Simulation summary

When a substitutional Se impurity at the N site in β-Si3N4 (N sublattice position coordinated by 3 Si atoms, mean separation 1.73 Å, total spin magnetization 1 μB (charge state 0), 0 μB (charge state -1)) is calculated with HSE06 + one-dimensional multiphonon theory (remark: one charge is never the lowest (negative U); from an extrapolated curve; other routes probably dominate; such values missed their lab check badly, and real capture can be far faster), the direct multiphonon-emission cross section for valence-band hole capture at room temperature, q = -1 is 2.5e-22 cm², the direct multiphonon-emission cross section for valence-band hole capture at 150 K, q = -1 is 1e-22 cm², the direct multiphonon-emission cross section for valence-band hole capture at 450 K, q = -1 is 1.4e-21 cm², the Cp (300 K, direct multiphonon capture, defect charge q = -1 before capture) is 2.9e-15 cm³/s and the thermal activation energy of σp near 300 K, hole capture by the defect in charge state -1 is 0.08 eV. When Se on O's site in InGaZnO4 (P2/m) (with its cations ordered, on the O site with 1 Ga + 3 In neighbours at a mean 2.15 Å, net spin 1 μB at charge +1 and 0 μB at charge 0, in a metastable form at charge +1) is calculated with HISS + one-dimensional multiphonon theory with HSE06 coupling (remark: one charge is never the lowest (negative U); from an extrapolated curve; other routes probably dominate; such values missed their lab check badly, and real capture can be far faster), the direct multiphonon-emission cross section for valence-band hole capture at room temperature, q = 0 is 4.5e-17 cm². When interstitial O in monoclinic HfO2 (total magnetic moment 0 μB for q = +2 and 1 μB for q = +1) is calculated with HSE06 + one-dimensional multiphonon theory (remark: a lower electronic state was found; the carrier changes its orbital on the way; the host also self-traps holes; such values missed their lab check badly, and real capture can be far faster), the direct multiphonon-emission cross section for valence-band hole capture at room temperature, q = +1 is 3.7e-20 cm², the direct multiphonon-emission cross section for valence-band hole capture at 150 K, q = +1 is 6.8e-23 cm², the direct multiphonon-emission cross section for valence-band hole capture at 450 K, q = +1 is 6.1e-19 cm², the Cp (300 K, direct multiphonon capture, defect charge q = +1 before capture) is 2.5e-13 cm³/s and the thermal activation energy of σp near 300 K, hole capture by the defect in charge state +1 is 0.20 eV. We ran DD-r²SCAN + one-dimensional multiphonon theory with HSE06 coupling on Cd at an interstitial site in Si-I (spin magnetic moments of 1 and 0 μB in charge states +1 and 0, respectively, metastable in charge state +1) (remark: one charge is never the lowest (negative U); one vibration describes it poorly; such values missed their lab check badly, and real capture can be far faster) and found that its direct multiphonon-emission cross section for valence-band hole capture at room temperature, q = 0 is 2.3e-17 cm². When Mn on Si's site in 4H-SiC (P63mc) (on the quasi-cubic site of Si, net spin 3 μB at charge 0 and 4 μB at charge -1) is calculated with HSE06 + one-dimensional multiphonon theory (remark: from an extrapolated curve; other routes probably dominate; such values missed their lab check badly, and real capture can be far faster), the direct multiphonon electron capture cross-section at room temperature, charge state 0 is 4e-21 cm², the direct multiphonon electron capture cross-section at 150 K, charge state 0 is 3.2e-21 cm², the direct multiphonon electron capture cross-section at 450 K, charge state 0 is 8.8e-21 cm², the direct multiphonon rate coefficient for electron capture at room temperature into the defect with initial charge q = 0 is 8e-14 cm³/s, the apparent activation energy for thermally activated electron capture, from σn(T) near 300 K, capture at charge 0 is 0.03 eV and the direct multiphonon-emission cross section for valence-band hole capture at room temperature, q = -1 is 3.7e-19 cm². We ran r²SCAN + one-dimensional multiphonon theory with HSE06 coupling on Rh on Si's site in zinc-blende SiGe (F-43m) (an ordered alloy, net spin 1 μB at charge 0 and 0 μB at charge -1) (remark: the same atoms are lower as another defect; the carrier changes its orbital on the way; a real capture probably passes through an excited state; from an extrapolated curve; other routes probably dominate; such values missed their lab check badly, and real capture can be far faster) and found that its direct multiphonon-emission cross section for valence-band hole capture at room temperature, q = -1 is 4.4e-19 cm². When Ir on Ga's site in wurtzite GaN (P63mc) (net spin 2 μB at charge 0 and 3 μB at charge -1) is calculated with HISS + one-dimensional multiphonon theory with HSE06 coupling (remark: such values missed their lab check badly, and real capture can be far faster), the direct multiphonon electron capture cross-section at room temperature, charge state 0 is 2.7e-16 cm².